First-principles data

Compound & Space group & System & Method & Result \\
\hline
MgAg$_{3}$Sn & Cmcm, no. 63 & - & r2SCAN+rVV10 & V/N 18.6 A^3/atom \\
MgFeGaO$_{4}$ & P4$_{1}$22, no. 91 & - & HSE06, on the structure from r2SCAN+U & HSE06 electronic dielectric constant 3.98 \\
GaCrO$_{3}$ & C2/m, no. 12 & - & HSEsol & largest atomic magnetic moment 2.43 μB; magnetization 0.00 T; energy change from FM to the most stable non-FM ordering -5 meV per magnetic atom \\
MgZrO$_{3}$ & R$\bar{3}$, no. 148 & temperature: 300 & r2SCAN meta-GGA & lattice thermal conductivity along the c axis at room temperature (BTE, r2SCAN) 9.28 W/(m·K) \\